Calculated properties

compound & space group & case & functional & remark & result \\
\hline
CaRu2Ga3 intermetallic & Cmcm, orthorhombic & (110) surface plane, 18.1 Å thick film & LDA & doubtful: it includes the strain energy of another functional's geometry & surface energy σ 1.7 J/m2 \\
Fe7GaAl4 & P-3m1 & (10-10) surface, 10.5 Å film & LDA & - & net spin moment 1.1 μB per atom \\
Ni5Cu4 intermetallic & I4/mmm, tetragonal & neutral vacant Cu site (Va_Cu), 27 atoms per supercell & r²SCAN & - & average outward breathing displacement of the defect's nearest neighbours -0.027 angstrom; largest displacement magnitude among host-lattice atoms 0.047 angstrom \\
Fe2PdNi6 intermetallic & C2/m, monoclinic & (001) surface plane, 21.4 Å thick film & PBEsol & - & surface energy σ 2.9 J/m2 \\
Al4PAsSb2 & Amm2, orthorhombic & - & PBEsol & - & theoretical largest energy gap near the Fermi level 0.583 eV; theoretical E_LUMO − E_HOMO 0.583 eV \\
Mn2NbGe & Ama2 & - & PET-OMat-S (machine-learned potential) & - & volume 14 Å3/atom \\
Pt2Ni2Cu5Al intermetallic & C2, monoclinic & Mn substitutional on Cu (Mn_Cu) (next to 2 Al, 6 Cu, 2 Ni and 2 Pt), 1 in every 15 substituted & r²SCAN+rVV10 & - & ΔE_sub -0.4 eV \\
Mo2Se3Te & Pm, monoclinic & W substitutional on Mo (W_Mo) (next to 2 Mo, 5 Se and 1 Te), 1 in every 8 substituted & LDA & doubtful: it includes the strain energy of another functional's geometry & ΔE_sub 0.4 eV \\
Pt8In & I4/mmm & - & N12 & - & theoretical bandgap 0.0 eV \\
scandium tantalum niobium oxide (Sc2TaNbO8) & P2, monoclinic & neutral Nb interstitial (Nb_i), 24-site supercell, all Δμ = 0 relative to the elemental phases & PBEsol & - & formation energy E_f 3.4 eV \\
Sr8ZnBi5 intermetallic & I-4, tetragonal & neutral H interstitial (H_i), 28 atoms per supercell & optPBE-vdW & - & N(E) within ~0.4 eV of EF 0.332 states/eV per atom \\
hafnium zirconium platinum telluride (HfZr2PtTe8) & P3m1, trigonal & Sb substitutional on Te (Sb_Te) (site 3 of 8), 1 in every 32 substituted & r²SCAN+D3(BJ)+SOC & - & N(E) within ~0.4 eV of EF 0.243 states/eV per atom \\